At the r2SCAN with HSE06 band edges level, V_O in hexagonal BaZn(CO3)F2 (P63/m) (remark: further charges may be stable) shows a transition level above valence band (+2/0) of 2.77 eV, a transition level below conduction band (+2/0) of 4.37 eV, a transition level above valence band (0/-1) of 6.06 eV, a transition level below conduction band (0/-1) of 1.09 eV, a transition level above valence band (-1/-2) of 6.72 eV and a transition level below conduction band (-1/-2) of 0.42 eV. At the r2SCAN+rVV10 with HSE06 band edges level, V_Sc in rhombohedral ScSb3Te6 (R-3m) shows a transition level above valence band (+1/-3) of 0.22 eV and a transition level below conduction band (+1/-3) of 0.76 eV. At the r2SCAN+rVV10 with HSE06 band edges level, Mg on Ga's site in AgCuGa2Te2Se2 (C2) (site 2b at 0 0.27 0.5) shows a transition level above valence band (0/-1) of 0.04 eV and a transition level below conduction band (0/-1) of 1.15 eV. According to PBE0, the Al_Hf-La_Hf complex in monoclinic HfZrO4 (HZO) (Pc) (long-range-ordered alloy) (remark: the host may rearrange around Al_Hf–La_Hf(+1); the host may rearrange around Al_Hf–La_Hf(0)) has a transition level above valence band (+1/0) of 0.83 eV. According to HSE, P_Al in tetragonal InAlP2 (P-4m2) has a transition level above valence band (+2/+1) of 1.10 eV, a transition level below conduction band (+2/+1) of 1.17 eV, a transition level above valence band (+1/0) of 1.30 eV, a transition level below conduction band (+1/0) of 0.97 eV, a transition level above valence band (0/-1) of 1.88 eV and a transition level below conduction band (0/-1) of 0.40 eV. According to HSE, La_Ca in rhombohedral Ca2Pt3O8 (R-3m) (remark: further charges may be stable) has a transition level above valence band (+1/0) of 2.02 eV and a transition level below conduction band (+1/0) of 0.89 eV. According to r2SCAN with HSE06 band edges, Mo_V in sulvanite-type copper vanadium selenide (remark: further charges may be stable) has a transition level above valence band (+1/0) of 1.04 eV and a transition level below conduction band (+1/0) of 0.69 eV. At the PBE0 level, Si_La in A-type lanthanum oxide shows a transition level above valence band (+1/-1) of 5.05 eV. According to HSE, F on O's site in HfSnSi2O7 (C2) (site 4c at 0.14 0.19 0.26) (remark: further charges may be stable) has a transition level above valence band (+1/-1) of 3.08 eV and a transition level below conduction band (+1/-1) of 1.08 eV. At the r2SCAN with HSE06 band edges level, Al_Zr in triclinic Hf7ZrO16 (P1) (remark: further charges may be stable) shows a transition level above valence band (+1/-1) of 1.09 eV and a transition level below conduction band (+1/-1) of 4.82 eV. At the HSE level, F on O's site in RbBe2P3O10 (C2/c) (site 8f at 0.17 0.07 0.86) shows a transition level above valence band (+1/-1) of 4.64 eV and a transition level below conduction band (+1/-1) of 2.95 eV. At the HSE level, S_F in rhombohedral KAsF6 (potassium hexafluoroarsenate) (R-3m) (remark: further charges may be stable) shows a transition level above valence band (0/-1) of 5.78 eV and a transition level below conduction band (0/-1) of 2.18 eV. According to HSE, N on S's site in Sr2P2S6 (P21/c) (site 4e at 0.09 0.2 0.94) has a transition level above valence band (+1/0) of 0.79 eV, a transition level below conduction band (+1/0) of 3.48 eV, a transition level above valence band (0/-1) of 1.23 eV and a transition level below conduction band (0/-1) of 3.04 eV. At the HSE level, B_Ge in tetragonal GeSi3 (P-4m2) shows a transition level above valence band (0/-1) of 0.03 eV and a transition level below conduction band (0/-1) of 0.90 eV. At the r2SCAN with HSE06 band edges level, V_Ba in orthorhombic BaNb2O6 (barium metaniobate) (Pbam) shows a transition level above valence band (+2/+1) of 0.62 eV and a transition level below conduction band (+2/+1) of 3.46 eV. At the HSE level, N on O's site in Ba3Sb2O (Pbam) shows a transition level above valence band (0/-1) of 0.47 eV and a transition level below conduction band (0/-1) of 0.48 eV.